GaN, complex of a Cd substitutional on Ga and a Mn substitutional on Ga, charge 0, spin 3/2, about Cs symmetry, nucleus: Ga with 4 N at 1.94 to 1.95 Å, 3.22 Å from the atom with the most spin, mean of 2 alike by r2SCAN on HSE06 geometries (remark: the isotropic part lacks core polarization; in a test radical the isotropic part was over 25% off the all-electron value) => A<sub>iso</sub>(⁶⁹Ga) 23.0 MHz, anisotropic part (A∥ − a<sub>iso</sub>)/2 of the ⁶⁹Ga hyperfine interaction 1.79 MHz